## CHCCHCHCCH* → CHCCHCHC* + CH* on W(110)
r2SCAN+rVV10//rev-vdW-DF2 results
remark: the same calculation in rev-vdW-DF2 missed its lab check
reaction barrier measured from the adsorbed reactant: 0.99 eV
apparent activation barrier, referenced to the gas-phase reactant: -8.47 eV

## the aqueous cleavage of the Si-O bond of Si(OH)3-OH by HF2⁻ with NH4⁺, 3 further explicit waters, etchant at 1 mol/L, its parts already together, associative path
r2SCAN-D4/SMD//B3LYP-D4 results
remark: this method missed its lab check; in ωB97M-V/SMD it lies below a neighboring minimum, so is no barrier from that side
Gibbs free energy change from the isolated reactants to the second transition state (hydrogen transfer) at 25 °C: 24.5 kJ/mol

## Si4O5N2 on Si(001), Si atom (bonded to 4 Si at 2.36 to 2.47 Å; 1.9 Å from the defect's centre; 5.9 Å into the Si from the interface) at a Si vacancy (charge -1; spin moment 1 μB; 5.1 Å into the Si from the interface) in a stack
HSE06 results
remark: one small model of the interface; atoms move off their sites; the defect has rebonded away from its first site
ground-state Si partial charge from intrinsic atomic orbitals: 0.01 e

## substitutional Re on the Mo site with an adjacent H adatom in freestanding single-layer 2H-MoS2
r2SCAN+rVV10 results
remark: not checked against measurements
E_bind (neutral defects, energy cost of separating the pair): 0.78 eV

## SiH(ads) layer on HfSi(210) (Si-term., b < c < a), supercell area of 1.07 nm²
rev-vdW-DF2 results
work function of the adsorbate-covered surface at 9.4 per nm²: 4.63 eV
mean Bader charge per adsorbate at 9.4 per nm²: -0.24 e
work function of the adsorbate-covered surface at 11.2 per nm²: 4.68 eV
mean Bader charge per adsorbate at 11.2 per nm²: -0.24 e
work function of the adsorbate-covered surface at 13.1 per nm²: 4.42 eV
mean Bader charge per adsorbate at 13.1 per nm²: -0.22 e

## Si(111) with one H on each top Si atom, etch step H2O2(g) → H2O (near the surface, with no covalent bond to it) + O (on its neighbour Si and the site's own Si), with the surface's Si-Si (the named bond) parted (the first reaction of H2O2 near the Si-Si back bond of (*Si)2SiF2; once the site has reacted with 1 HF), 1.15 nm² supercell
HSE06-D3(BJ)//r2SCAN+rVV10 results
remark: not checked against measurements
pre-reaction adsorption energy, negative for a bound state: -0.27 eV
reaction energy with the separated reactants as the zero of energy: -5.15 eV

## elementary step SiHF3* + * → SiF3* + H* on Rh(211)
harmonic transition-state theory on RPBE//rev-vdW-DF2 results
remark: the path may rise further; it probably has a faster way to split; only an estimate, as no saddle converged
base-10 logarithm of the per-site reverse rate constant in s⁻¹ at 300 °C and unit coverages: 3.0
common logarithm of the reaction probability per molecule striking the surface from the gas at 300 °C: -4.2

## gaseous ZrClBr2⁺, singlet, cation of: dibromochlorozirconium
ωB97X-D3(BJ) results
energy of zero-point vibrations: 0.089 eV

## amorphous indium zinc oxide with an atomic In:Zn ratio of 1:1, O atom (bonded to 1 In and 3 Zn; to 1 In and 4 Zn without the defect; 3.95 Å from the defect) at interstitial H (charge +1; as a hydroxyl; nearest metals Zn at 2.4 Å, In at 2.5 Å, Zn at 2.6 Å, In at 2.7 Å and Zn at 2.7 Å)
r2SCAN results
remark: not checked against measurements; a learned potential made the glass; includes a lasting rearrangement of the glass; without the cell's charged background, about 0.2 eV higher per unit of positive charge; with the core hole its sign may differ
ΔEB(O 1s, initial state) with respect to the pristine-film O average: -0.29 eV
initial-state contribution to the O 1s binding energy shift, referenced to the same atom with no defect present: 0.07 eV

## β-Si3N4 (space group P63/m), Mg on Si's site, in its lowest form at each charge
HSE06 results
remark: not checked against measurements
relaxation volume of the defect with charge -1, electron chemical potential at the VBM: 10.0 Å3
defect relaxation volume in charge state -1 at EF = E_CBM: 7.8 Å3

## Pca2_1 HfO2 (101) slab in vacuum (8 cation layers), spontaneous polarization along c, (1×2) supercell, 1 O²⁻/73 Å² shifted from the − face to the + face
r2SCAN+rVV10 results
remark: not checked against measurements
effective co-ordination number of cation layer 7, counting inwards from the face with positive bound polarisation charge: 6.3
effective co-ordination number of cation layer 8, counting inwards from the face with positive bound polarisation charge: 5.0

## gas-phase dissociation ZnH(iPr)⁺ → ZnH + iPr⁺
ωB97M-V//ωB97X-D3(BJ) results
remark: not checked against measurements; unsure, as CCSD(T) disagrees
E_diss at 0 K: 1.58 eV

## CNC(CH3)NCO adsorbed on Ir(111)
optB88-vdW//rev-vdW-DF2 results
remark: the same calculation in rev-vdW-DF2 missed its lab check
reaction energy of formation from gaseous CH4, NH3, H2O and H2: 4.79 eV

## clean NiSi(010) surface (indexed in Pnma with b as the shortest axis), intact adsorbed AlMe2Cl, θ = 0.89 nm⁻²
r2SCAN on r2SCAN+rVV10 geometries results
remark: the thin slab distorts; the surface is metastable, as it has a lower form; at best metastable, as a reacted form is lower
WF after adsorption: 4.43 eV

## O on B's site beside a vacancy of N in free-standing monolayer h-BN
r2SCAN+rVV10 results
remark: the same atoms are lower as another defect; a lower bound, as the guest's own compounds aren't counted; not checked against measurements
formation energy of the neutral defect under B-rich conditions, with μ_O referenced to O2 gas: 6.84 eV
formation energy of the neutral defect under N-rich conditions, with μ_O referenced to O2 gas: 6.84 eV

## SiO2 (space group P3121), α-quartz-type, [0001] compressive loading, uniaxial stress conditions
r2SCAN results
remark: not checked against measurements; approximate; only a few wavevectors were tested
true stress at the onset of the first instability (elastic): 13.1 GPa
nominal compressive strain at the onset of instability: 12.1 %

## ScAl7N8 (space group Cm), Ta replacing Al (Ta_Al), ordered alloy, Wyckoff position 2a, coordinated by 4 N at an average distance of 1.91 Å, chemical potentials referenced to the elemental phases
r2SCAN with HSE06 band edges results
remark: not checked against measurements
formation energy with the Fermi level at midgap: 1.74 eV
most stable charge state with the Fermi level at midgap: 2 e

## InGaZnO4 with an amorphous structure, O atom (bonded to 1 Ga and 3 Zn; 2.71 Å from the defect) at an O vacancy (charge +2; the missing O was bonded to 2 Ga and 1 Zn; nearest metals Zn at 1.8 Å, Ga at 2.2 Å, Ga at 2.3 Å, Zn at 2.9 Å and Zn at 3.4 Å)
HSE06 on r2SCAN geometries results
remark: such values missed their lab check; a learned potential made the glass
¹⁷O quadrupolar coupling constant C_Q: -1.43 MHz

## H/Ge(110) surface, H-covered everywhere but the reaction site, reaction SiHCl3(g) → SiCl3* + H* (dissociative adsorption) at two bonded surface atoms (bare Ge and bare Ge), 1.36 nm² supercell
rev-vdW-DF2//r2SCAN+rVV10 results
remark: r2SCAN+rVV10 missed its lab check on barriers
activation energy from the adsorbed state: 0.97 eV
saddle-point energy relative to the separated reactants: 0.62 eV
activation energy of the reverse reaction: 1.82 eV
ΔE‡_overall, largest rise from any state to a subsequent one: 0.97 eV

## wurtzite ZnO (space group P63mc), Si replacing Zn (Si_Zn), charge state +2, free-carrier scattering neglected, defect concentration 1 × 10²⁰ cm⁻³, directionally averaged
r2SCAN + T-matrix and Boltzmann transport results
remark: this method missed its lab check on dopants that give free carriers; the defect's scattering is probably a little low
phonon thermal conductivity degradation (T = 300 K): 29 %
excess thermal resistivity at 300 K: 8.6 m K/kW

## gas-phase dissociation SiH2(nBu)⁺ → SiH(nBu)⁺ + H
ωB97M-V//ωB97X-D3(BJ) results
remark: not checked against measurements
E_diss at 0 K: 3.77 eV

## the gas-phase dissociation TaF2(OH)⁻ → TaF2 + OH⁻
ωB97M-V//ωB97X-D3(BJ) results
remark: not checked against measurements; a ground state's spin is unsure
E_diss at 0 K: 4.41 eV

## gaseous CCl, name: chloromethylidyne radical
binary-encounter-Bethe (BEB) theory on Hartree-Fock orbitals with an ωB97M-V threshold results
remark: not checked against measurements
Maxwellian electron-impact ionization rate coefficient at Te = 2 eV: 1.3e-16 m³/s
Maxwellian electron-impact ionization rate coefficient at Te = 3 eV: 9.9e-16 m³/s
Maxwellian electron-impact ionization rate coefficient at Te = 5 eV: 6.4e-15 m³/s
Maxwellian electron-impact ionization rate coefficient at Te = 10 eV: 3.3e-14 m³/s

## Al/Ir-terminated IrAl(110) with adsorbed Al(CH3)2
optB88-vdW//rev-vdW-DF2 results
remark: the same calculation in rev-vdW-DF2 missed its lab check
energy of formation from Al(s), CH4(g) and H2(g): -0.54 eV

## Si-terminated hexagonal MoSi2(10-11) with adsorbed SiBr2I2
r2SCAN+rVV10//rev-vdW-DF2 results
remark: the same calculation in rev-vdW-DF2 missed its lab check
adsorption energy, with more negative values meaning stronger binding: -0.69 eV
reaction energy of formation from gaseous HBr, SiH4, HI and H2: -3.62 eV

## wurtzite AlN, Zn–vacancy defect pair (Zn_Al–V_N), lowest-energy structure taken separately for each charge
HSE06 results
remark: not checked against measurements
thermodynamic transition level ε(+1/0) relative to the valence band maximum at a hydrostatic volumetric strain of -1.5%: 1.344 eV
thermodynamic transition level ε(+1/0) relative to the valence band maximum at a hydrostatic volumetric strain of +1.5%: 1.529 eV
Fermi level above EV at which the stable charge state changes between +1 and 0, with -2% biaxial strain in the (001) plane: 1.420 eV
Fermi level above EV at which the stable charge state changes between +1 and 0, with +2% biaxial strain in the (001) plane: 1.465 eV
thermodynamic transition level (+1/0) relative to the valence band maximum, uniaxial stress along [100] giving -1% strain, energetically preferred orientation: 1.440 eV
thermodynamic transition level (+1/0) relative to the valence band maximum, uniaxial stress along [100] giving +1% strain, energetically preferred orientation: 1.441 eV

## the aqueous cleavage of the Ge-O bond of GeCl(OH)2-OGeH3 (a cluster model of GeO2) by F⁻, 3 further explicit waters, etchant at 1 mol/L, associative path
r2SCAN-D4/SMD//B3LYP-D4 results
remark: this method missed its lab check
ΔG(separated reactants → reactant complex) at 25 °C: 6.9 kJ/mol
relative Gibbs energy of TS1 (Ge-F formation, 25 °C, separated reactants taken as zero): 17.9 kJ/mol
free-energy difference at 25 °C (first intermediate, an adduct, minus separated reactants): -14.5 kJ/mol
Gibbs free energy of TS2 (Ge–O bond formation) relative to the separated reactants at 25 °C: 21.2 kJ/mol
ΔG of the second intermediate vs. separated reactants (adduct, 25 °C): 10.4 kJ/mol
Gibbs free energy of TS3 (2 H transfers) relative to the separated reactants at 25 °C: 33.0 kJ/mol

## RuAl(110) (clean surface), C atom (bonded to 2 H and 2 C; one of 2 alike) of intact adsorbed BuSH, θ = 1.00 nm⁻²
PBEsol ΔSCF on r2SCAN+rVV10 geometries results
remark: its lab check passed, but had no case like this; at best metastable, as a reacted form is lower; the hole is probably overscreened in this small cell; a charge-transfer final state, so the main line may lie higher
C 1s XPS peak position on a Fermi-referenced binding-energy scale calibrated with one measured line: 285.39 eV

## amorphous Al2O3 with 7.2 OH/nm², reaction Mo(cht)(CO)3 → Mo(cht)(CO)2* + CO (Mo(cht)(CO)3 = tricarbonyl(cycloheptatriene)molybdenum) at a full inhibitor layer of aniline (bound by aniline + OH* → C6H6N* + H2O; 4.5 per nm²), less one molecule per cell,, surface cell area 1.11 nm²
ωB97M-V//r2SCAN+rVV10 results
remark: not checked against measurements; from a constrained structure, not a true saddle; one patch of a glass that a learned potential made; the slab has a lower form
ETS − E(separated reactants): 3.77 eV
activation barrier from the adsorbed state: 4.55 eV
ΔETS, inhibited minus uninhibited surface, each at its best site: 3.59 eV

## Pd5In3 (space group Pbam), r2SCAN-optimized geometry with lattice parameters c < a < b
HSE06 + Boltzmann transport with a constant mean free path results
remark: not checked against measurements
transverse orbital magnetoresistance Δρ/ρ at Bλ = 100 T nm (averaged over three axes): 4.8 %
transverse orbital magnetoresistance Δρ/ρ at Bλ = 1000 T nm (averaged over three axes): 78 %
three-axis-averaged longitudinal orbital magnetoresistance at Bλ = 100 T·nm: 3.6 %
three-axis-averaged longitudinal orbital magnetoresistance at Bλ = 1000 T·nm: 38 %

## Ru (0001), bare, bis(cyclopentadienyl)ruthenium adsorbed on a full inhibitor layer of acetic acid (bound by AcOH → C2H3O2* + ½ H2; 7.6 per nm²), less one molecule per cell,, surface cell area 1.57 nm²
transition-state theory on r2SCAN+rVV10 results
remark: not checked against measurements; with estimated vibrations
Arrhenius activation energy of molecular desorption at 250 °C: 0.39 eV
log10 of the pre-exponential factor for molecular desorption in s⁻¹ at 250 °C: 16.3
log10 of the rate constant for non-dissociative desorption in s⁻¹ at 150 °C: 11.6
log10 of the rate constant for non-dissociative desorption in s⁻¹ at 250 °C: 12.5
log10 of the rate constant for non-dissociative desorption in s⁻¹ at 350 °C: 13.1

## a-SiOₓ (x = 1.5, Si44O66 model), reaction Si-O + H2O → Si-OH + H-O of one molecule with one Si-O bond, attack on Si bonded to 3 O and 1 Si, at one 1.65 Å bond chosen for a low-energy TS, the leaving O linking 2 Si at 121°
PBE0-D3(BJ) on r2SCAN+rVV10 geometries results
remark: barely checked against measurements; the glass is a bond-switching model; probably about 0.2 eV too low, to judge by coupled cluster on molecules; the highest of 2 saddles
E(TS) − E(free molecule) − E(empty glass): 0.72 eV
ETS − E(lowest state of the molecule beside the bond): 1.14 eV